{"formula": "SnGeSe2", "case": "two-dimensional (2D) nanosheet, uniaxial strain of +1% parallel to the shortest primitive vector", "xc": "HSE06 hybrid DFT", "remark": "doubtful: the k-points may have missed a band edge, or a crossing of bands", "theoretical direct band gap [eV]": 1.673}
{"formula": "Sn2ZnCdO6", "sg": "R3", "xc": "DFT (PBEsol)", "heat of formation [eV per atom]": -1.56}
{"formula": "CoRu2Mo", "sg": "P-6m2", "xc": "MACE-MPA-0 (machine-learned potential)", "volume [Å3/atom]": 13.6}
{"formula": "HfWCSi", "sg": "R3m", "case": "-2% biaxial strain in the (0001) plane", "xc": "DFT (PBEsol)", "volume [Å3/atom]": 13.8}
{"formula": "Nb2Ta3TiC3", "sg": "Cm", "case": "(001) in-plane biaxial strain of +2%", "xc": "SCAN", "density of states N(E) averaged over approximately EF ± 0.2 eV [states/eV per atom]": 0.498}
{"formula": "SnGe3S4", "sg": "Cm", "xc": "DFT (PBE)", "remark": "doubtful: it includes the strain energy of another functional's geometry", "heat of formation [eV per atom]": -0.26}
{"formula": "Sn2Cu3Ag3", "sg": "Pm", "case": "(001) in-plane biaxial strain of +2.4%", "xc": "DFT (PBEsol)", "theoretical band gap Eg [eV]": 0.00}
{"formula": "SnSiGe2", "sg": "P3m1", "case": "(0001) in-plane biaxial strain of +2%", "xc": "DFT-LDA", "theoretical band gap Eg [eV]": 0.00}